Calculated properties

- half-reaction [AuCl2(H2O)2]⁺(aq) + 2 e⁻ → [AuCl2]⁻(aq) + 2 H2O: r2SCAN-D4/SMD//B3LYP-D4 with no outer waters and a literature proton hydration energy (remark: the same calculation in ωB97M-V/SMD missed its lab check; the method's mean absolute error on like measurements is 0.26 V) standard reduction potential on the SHE scale 1.47 V
- amorphous TiO2 with 4.1 OH per nm², reaction O-H* + Mo(NMe2)4 → O-Mo(NMe2)3* + HNMe2 (Mo(NMe2)4 = tetrakis(dimethylamido)molybdenum), 1.46 nm² cell, gas at 10 Pa: transition-state theory on optB88-vdW//r2SCAN+rVV10 (remark: not checked against measurements; one patch of a glass that a learned potential made) Arrhenius activation energy for product desorption into the gas phase at 250 °C 0.83 eV, decadic logarithm of the rate constant for release of the gaseous product from the surface in s⁻¹ at 250 °C 10.5